Al3CuSc2 (space group P3m1), using the Sc2CuGa3 cell parameters by r2SCAN meta-GGA → ⟨d_NN⟩ 2.590 Å, average distance from the Al site to its first coordination shell 2.657 Å
Fe7Re4RhSi4 (space group P-43m) by PBEsol+DMFT → calculated band gap 0.00 eV
Ni5Si (space group C2/m) by r2SCAN meta-GGA → net magnetization 0.27 μ_B/atom
arsenopyrite-type iridium pernitride by TM → calculated band gap 0.37 eV
Hg3S2Te (space group Cc), P1 atomic arrangement by r2SCAN meta-GGA → total-energy difference E − E(ordered Imm2) -2.156 meV atom⁻¹
CdHfF6 (space group P4/mmm), -1.5% biaxial strain in the (001) plane by SevenNet-0+D3(BJ) (machine-learned potential) → energy relative to the unstrained structure 6.486 meV atom⁻¹, average in-plane stress (σ_xx + σ_yy)/2 (tensile > 0) -3.452 GPa
BV2 (space group I4/mcm) by DFT (PBEsol) → cell volume per atom 10.2 A^3/atom
CoRhAs2 (space group Pmn21) by PET-OMat-S (machine-learned potential) → arithmetic mean of the Voigt and Reuss shear moduli 60.08 GPa, isotropic Young's modulus in the Voigt–Reuss–Hill (VRH) scheme 158.8 GPa, energy relative to the P21/m phase 27.41 meV atom⁻¹, Poisson's ratio from the Hill-averaged bulk and shear moduli 0.322, longitudinal sound speed in the polycrystalline material 5.116 km/s, polycrystalline transverse sound velocity 2.624 km/s